Task: estimate the r²SCAN+rVV10 result for Sr₂IrAl intermetallic (R3m, No. 160).
Answer: theoretical bandgap energy 0.0 eV

Task: estimate the r²SCAN+rVV10 result for Bi₄Sn₆AlTi₂₁Cs (Amm2, No. 38).
Answer: maximum local magnetic moment 0.91 μB, saturation magnetic polarisation J_s 0.00 T and magnitude of the spin polarization at the Fermi level 0.00 %

Q: What does DFT-r2SCAN give for MnNi₈Zn₃N₃ (manganese nickel zinc nitride) (Pmma, No. 51)?
A: The cell volume per atom is 11 A^3/atom.

Q: What does DFT-r2SCAN give for BaZr₄Tc₃Sb (barium zirconium technetium antimonide) (P4/nmm, No. 129)?
A: The E_surf for the lowest-energy termination of the most easily formed face is 0.22 J/m^2 and the work function ϕ of the energetically favoured termination of the easiest-to-form crystal face is 1.90 eV.

Q: What does DFT-r2SCAN give for Ga₂AlP₃ (gallium aluminum phosphide) (Cmc2₁, No. 36)?
A: The magnetization M is 0.0 μB/atom.

Task: estimate the DFT-r2SCAN result for In₃CdMgCu₃Si₄S₁₆ (Pc, No. 7).
Answer: theoretical bandgap energy 1.9 eV

Task: estimate the DFT-r2SCAN result for the (022̄1) facet of CaCu₃ intermetallic (R3̄m, No. 166).
Answer: surface energy 1.0 J/m^2

Task: estimate the DFT-r2SCAN result for Sr₁₀Co₄N₉ (strontium cobalt nitride) (P4/n, No. 85).
Answer: heat of formation -0.6 eV/atom

Q: What does DFT-HSE06 give for C₄H (P3̄m1, No. 164)?
A: The theoretical E_g^dir is 4.88 eV.

Q: What does DFT-r2SCAN give for AgNiAlBr₆ (silver nickel aluminum bromide) (R3, No. 146)?
A: The mass density is 4.63 g/cm³, the energy relative to competing phases is 44 meV/atom and the crystal binding energy relative to isolated atoms is 3.00 eV/atom.

Task: estimate the DFT-r2SCAN result for BaMn₃O₄ (barium manganese oxide) (Cccm, No. 66).
Answer: heat of formation -2.0 eV/atom

Measurements on Pt (Fm-3m) find a density of 21.46 g/cm³ (fcc, 298 K, X-ray density) and a cohesive energy of 565.4 kJ/mol.
Q: What does DFT-r2SCAN give for Pt (Fm-3m)?
A: The mass density is 21.18 g/cm³, the energy relative to competing phases is 2 meV/atom and the crystal binding energy relative to isolated atoms is 5.68 eV/atom.